Calculated properties

1. In₂Fe₃S₂ (R3̄m): DFT-r2SCAN N_3d(EF) of Fe in states/(eV·Fe atom) 0.79, N_5s(EF) of In in states/(eV·In atom) 0.15, N_5p(EF) of In in states/(eV·In atom) 0.19, N_3p(EF) of S in states/(eV·S atom) 0.27
2. MgCuF₅ (C2/c): DFT-HSE06 calculated electronic band gap 3.55 eV
3. FeIr8 (I4/mmm): DFT-r2SCAN average net Bader charge per Fe atom 0.84 e, average net Bader charge per Ir atom -0.11 e
4. SiC₃H₉Cl (P2₁/m): r2SCAN+rVV10 hole effective mass along the b axis 2.9 mₑ, hole effective mass at 17 degrees from the direction perpendicular to the ab plane 5.4 mₑ, hole effective mass at 17° from the a axis 8.9 mₑ
5. BaAu6Ge2 (P4/mmm): DFT-r2SCAN optical absorption per unit volume of a small spherical particle in water between 400 and 700 nm 17 μm²/μm³, optical absorption per unit volume of a small spherical particle in water between 700 and 1350 nm 5.0 μm²/μm³
6. Bi₂SbTe₃ (P3̄m1): r2SCAN+rVV10 number of electrons in occupied 6s states per Bi atom 2.0, band center ε_6s − EF of occupied Bi states -11.57 eV, number of electrons in occupied 6p states per Bi atom 2.6, number of electrons in occupied 5s states per Sb atom 1.8, band center ε_5s − EF of occupied Sb states -9.29 eV, number of electrons in occupied 5p states per Sb atom 3.1
7. AgPb2Cl5 (C2/c): r2SCAN+rVV10 me* (5° from [100]) 0.56 mₑ, effective electron mass at 5° to the ab-plane normal 1.4 mₑ, effective mass of electrons along the crystallographic b axis 2.7 mₑ
8. Al₃Ga₃Y₂ (R3̄m): DFT-r2SCAN average Bader volume of Y 15.9 Å3, average Bader volume of Ga 21.6 Å3, average Bader volume of Al 19.3 Å3
9. VO2 (I4/m): r2SCAN+U bulk modulus divided by modulus of rigidity 2.90, compressional wave velocity 7.52 km s⁻¹, transverse elastic wave velocity vt 3.66 km s⁻¹, average sound speed v_avg 4.11 km s⁻¹, characteristic Debye temperature Θ 534 K, κL,min 1.6 W m⁻¹ K⁻¹ [measured: VO2 (phase not stated): Debye temperature 700 K (powder, calorimetric, insulating phase, evaluated at 150 K)]
10. La3EuO4Cl4 (Pmm2), 151Eu Mössbauer spectrum: DFT-r2SCAN europium isomer shift referenced to EuF₃ 0.6 mm/s
11. RaAgBr3 (C2/m): DFT-HSE06 calculated minimum vertical gap between the valence and conduction bands 3.86 eV, calculated band-gap energy (incl. SOC) 3.78 eV, calculated smallest same-k valence-to-conduction gap with SOC 3.78 eV
12. PtPd₄Ba₂Sb₃ (P4̄m2): DFT-r2SCAN wavelength of the dip in R(λ) 410 nm, reflectance at the dip 31 %
13. Ag₁₅Pt (P6̄m2): DFT-r2SCAN reflectance (λ = 450 nm) 70 %, reflectance (λ = 550 nm) 77 %, reflectance (λ = 633 nm) 82 %, reflectance (λ = 650 nm) 83 %
14. C₁₀H₁₂IN₃O₆S (P2₁/m): r2SCAN+SOC spin splitting of the valence band 0.00 meV, spin-splitting parameter α of the valence band 0.00 eV Å, CB spin splitting 0.00 meV, conduction band spin splitting parameter αc 0.00 eV Å
15. MnMg₂Te₃ (Cc): r2SCAN+rVV10 modulus of rigidity (G) 12.6 GPa, modulus of elasticity in tension 34.3 GPa, Poisson's ratio (μ) 0.36, volumetric mass density 4.13 g cm⁻³, B 40.0 GPa, universal anisotropy factor AU 0.92
16. VRb₃Br₇ (Cm): r2SCAN+U+rVV10 valence band effective density of states Nv at 300 K 1.2e+20 per cm³, separation of the two highest valence bands in the VBM spin channel 0.00 eV, separation of the valence-band edges of the two spin channels 0.07 eV
17. PtNbHf₂ (P4/mmm): DFT-r2SCAN formation energy per atom -0.58 eV/atom
18. tetragonal scheelite VBiO₄ (I4₁/a): r2SCAN shifted to the HSE06 gap E_onset (direct absorption, α = 1/μm) 3.37 eV, calculated absorption onset energy minus bandgap 0.08 eV, E_onset (direct absorption, α = 10/μm) 3.41 eV, 589 nm absorption coefficient due to k-conserving transitions 0.00 per μm, theoretical maximum power conversion efficiency of a 0.5 μm thick solar cell from direct absorption 1.8 %
19. Ru₅V₆Ta (Immm): DFT-r2SCAN number of electrons in occupied 5d states per Ta atom 4.3, band center ε_5d − EF of occupied Ta states -2.55 eV, number of electrons in occupied 3d states per V atom 3.8, band center ε_3d − EF of occupied V states -2.60 eV, number of electrons in occupied 4d states per Ru atom 7.3, band center ε_4d − EF of occupied Ru states -3.54 eV
20. Zn₅Ni₄La₂ (Fmmm): DFT-r2SCAN incompressibility 98 GPa
21. Pd₂Ni₂GeSi (P4mm): DFT-r2SCAN elastic tensor component C11 236 GPa, elastic tensor component C12 164 GPa, elastic tensor component C13 142 GPa, elastic tensor component C33 325 GPa, elastic tensor component C44 72.0 GPa, elastic tensor component C66 96.5 GPa
22. CuSr₂Ge₃ (Fmmm): DFT-r2SCAN volume 23.9 A^3/atom
23. C₂₀H₁₅BrN₂OS (P1̄): r2SCAN+rVV10 conduction-band effective mass 13.00 mₑ
24. Mg₂Sr₂Ba₃ (R3̄m): DFT-r2SCAN plasma frequency ωp 1.42 eV, Fermi velocity vF (rms) 1.87 ×10⁵ m/s, figure of merit ρ0λ 49.8 ×10⁻¹⁶ Ω m², minimum unscreened plasma frequency 1.37 eV, largest principal value of ωp 1.53 eV, ρ0λ along the best axis 44.6 ×10⁻¹⁶ Ω m²
25. Sc3Pd2Zn4 (C2/m): DFT-r2SCAN nearest-neighbour bond length d(Pd–Zn) 2.53 angstrom, closest Zn–Zn contact distance 2.53 angstrom, nearest-neighbour bond length d(Sc–Zn) 2.77 angstrom
26. Rh₄Sc₃Si₄ (Immm): DFT-r2SCAN unscreened plasma energy of the conduction electrons 3.31 eV, minimum principal-axis bare plasma energy ħω_p,min 2.75 eV, lowest volume plasmon energy Ep 18.53 eV, solar energy absorption of an opaque layer 46 %, visible light transmittance of a 10 nm film 25 %, width of the photon-energy range with hyperbolic dispersion 0.00 eV
27. ice XI (H₂O): r2SCAN+rVV10 elastic tensor component C44 5.0 GPa, elastic tensor component C55 4.3 GPa, elastic tensor component C66 5.0 GPa
28. Al₄GaY₅ (P4/mmm): DFT-r2SCAN plasma frequency ωp 3.58 eV, Fermi velocity vF (rms) 5.76 ×10⁵ m/s, figure of merit ρ0λ 23.8 ×10⁻¹⁶ Ω m², minimum unscreened plasma frequency 3.14 eV, largest principal value of ωp 3.78 eV, ρ0λ along the best axis 21.7 ×10⁻¹⁶ Ω m²
29. Rh₂Ba₃O₉ (R3̄c): DFT-r2SCAN formation energy per atom -1.80 eV/atom
30. C₁₇H₁₂N₂ (P1̄): DFT-HSE06 calculated electronic band gap 3.55 eV
31. GeSb₄Te₄ (P3̄m1): r2SCAN+rVV10 average net Bader charge per Ge atom 0.43 e, average net Bader charge per Sb atom 0.30 e, average net Bader charge per Te atom -0.41 e
32. NbSb₂ (C2/m): DFT-r2SCAN colour parameter L* 76, a* value 0.00, colour coordinate b* -2, CIELAB chroma 2